First-principles data

the reaction CH3CHCH2* → CH3CCH2* + H* on Mo(110) by harmonic transition-state theory on r²SCAN+rVV10//rev-vdW-DF2 (remark: the same calculation in rev-vdW-DF2 missed its lab check on barriers) -> log₁₀ of the forward rate constant k_f (s⁻¹) at 200 °C 10.0, log₁₀ of the forward rate constant k_f (s⁻¹) at 300 °C 10.6, log₁₀ of the forward rate constant k_f (s⁻¹) at 400 °C 11.0, log10(k_rev/s⁻¹) at 300 °C, per site at unit coverages 4.3, log10 of the reaction probability per incident gas molecule at 300 °C 0.0
amorphous Si28B6P4O75 (BPSG, 3 B : 2 P : 14 Si), reaction P-O + NH3 → P-NH2 + H-O of one molecule with one P-O bond, cleavage of one 1.56 Å bond chosen for a low-lying transition state, between an attacked P bonded to 4 O and a leaving O bonded to 1 B and 1 P with a bond angle of 110° by rev-vdW-DF2 on r²SCAN+rVV10 geometries (remark: the same calculation in r2SCAN+rVV10 missed its lab check on reaction energies; the glass is a bond-switching model; other bonds change too; includes a lasting rearrangement of the glass) -> ΔE_rxn (vs. free molecule + empty glass, negative = favourable) -0.03 eV
4H-SiC(0001) with a monolayer of OH (one on each top Si site), Hf atom (bonded to 4 Br, and to 3 O of the surface) of intact adsorbed HfBr4, surface coverage 1.02 nm⁻² by r²SCAN ΔSCF on r²SCAN+rVV10 geometries (remark: not checked against measurements; an idealized termination; less sure for a transition metal in a compound) -> shift in Hf 4f7/2 core ionisation energy relative to hafnium attached to 4 Br in HfBr4 gas -2.09 eV, initial-state part of BE(Hf 4f7/2) − BE(4f7/2 of Hf bonded to 4 Br in HfBr4 gas) -0.94 eV, screening contribution to the Hf 4f7/2 binding energy shift with respect to Hf bound to 4 Br atoms in gaseous HfBr4 -1.15 eV
gaseous Co(NO)(PH3), name: nitrosyl(phosphine)cobalt by ωB97M-V//ωB97X-D3(BJ) (remark: not checked against measurements; spin-contaminated) -> adiabatic electron affinity E_ea 0.58 eV